DFT results

HSE run on monoclinic zirconia (P2_1/c), F substituting for O neighboring Ga substituting for Zr, charge -1, spin 1/2, on the O site with 3 Zr at a mean 2.09 Å, about C1 symmetry, nucleus: Zr with 7 O at 2.03 to 2.30 Å, 3.44 Å from the atom with the most spin (remark: this charge is never the stable one) finished: e²qQ/h (⁹¹Zr) = -29.5 MHz, η = 0.46, spin density integrated over the atom's Voronoi cell = 0.017 electrons, s-orbital spin population in the atom's PAW sphere = 0.001 electrons, d contribution to the site's PAW-sphere spin magnetisation = 0.013 electrons